{"formula": "(100) zinc aluminum telluride surface", "sg": "I-4", "xc": "r²SCAN", "surface energy γ [J m⁻²]": 0.4}
{"formula": "Sc2GaAs", "sg": "Cmcm", "xc": "r²SCAN", "width of the photon-energy range with indefinite permittivity [eV]": 0.26, "C* value in CIELAB colour space": 3, "L* value": 73.7, "a* (redness/greenness)": -1, "yellowness (b*)": 3, "plasma energy (minimum over polarisation directions) [eV]": 1.49}
{"formula": "ScAl2Ge", "sg": "I4/mmm", "xc": "r²SCAN with the coupling to phonons", "Sommerfeld coefficient γ (r2SCAN, SOC-corrected where applicable) [mJ/(mol K²)]": 3.24}
{"formula": "CsCl-type LiHg", "sg": "Pm-3m", "xc": "r²SCAN", "ρ_calc [g cm⁻³]": 9.61, "energy above the convex hull of competing phases [meV per atom]": -39, "cohesive energy per atom [eV per atom]": 1.40, "density of states at the Fermi level [per eV per atom]": 0.29}
{"formula": "ordered Mg0.8Zn0.2Se", "sg": "I-4", "case": "bands: hse06, direction: fastest, kelvin: 300, field: 100, length: 50, height: 1.34", "xc": "ensemble Monte Carlo (on r²SCAN's valleys corrected by HSE06, with an input set by hand)", "remark": "with an input chosen by hand", "transient electron drift velocity averaged over the initial 50 nm at 100 kV/cm [10⁷ cm/s]": 2.00, "MC-simulated electron mobility μ_n along the applied field [cm² V⁻¹ s⁻¹]": 400}
{"formula": "B2 MgRh", "xc": "r²SCAN+rVV10", "modulus of rigidity [GPa]": 68, "Young modulus [GPa]": 175}
{"formula": "Zn3Al2SeS5", "sg": "R3", "xc": "HSE06", "ΔH_f [eV per atom]": -1.1}
{"formula": "KErTe2", "sg": "R-3m", "xc": "r²SCAN", "ΔH_f [eV per atom]": -1.6}
{"formula": "Y6Ni2Rh", "sg": "Immm", "xc": "r²SCAN", "modulus of rigidity [GPa]": 24, "Young modulus [GPa]": 64}
{"formula": "Ba4Ga2O7", "sg": "P21/c", "xc": "r²SCAN", "calculated minimum vertical gap between the valence and conduction bands [eV]": 4.16}
{"formula": "Ga2SiTe", "sg": "I-42d", "xc": "r²SCAN", "calculated E_g [eV]": 1.1}
{"formula": "(10-10) iron distannide surface", "sg": "P6222", "xc": "r²SCAN", "surface energy γ [J m⁻²]": 0.7}
{"formula": "(110) Ga2Se5 surface", "sg": "I4/m", "xc": "r²SCAN", "E_vac − E_VBM [eV]": 5.8}
{"formula": "ordered Hf0.125Zr0.875", "sg": "P-6m2", "xc": "r²SCAN, quasi-harmonic to first order", "direction-averaged linear expansion coefficient α_L(300 K) computed with the r2SCAN functional [10⁻⁶/K]": 6.5, "average linear thermal expansion coefficient from 300 to 1000 K calculated with r2SCAN [10⁻⁶/K]": 6.8, "Grüneisen γ (300 K, r²SCAN)": 1.07, "α_V B_T (300 K, r²SCAN) [MPa/K]": 1.88}
{"formula": "(31-3) ordered In0.75Ga0.25N surface", "sg": "Cm", "xc": "r²SCAN", "surface energy γ [J m⁻²]": 1.5}
{"formula": "SrNi4O8", "sg": "R-3m", "xc": "HSE06", "HSE06-calculated position of the strongest infrared absorption line [cm^-1]": 516, "integrated molar absorption coefficient of the strongest IR line at the HSE06 level [km/mol per formula unit]": 3965, "volume-normalised total infrared band strength at the HSE06 level [km/mol per Å³]": 53.42, "fraction of the total IR intensity in the strongest line (HSE06) [%]": 45, "HSE06 maximum zone-center phonon frequency without the non-analytical term correction [cm^-1]": 678}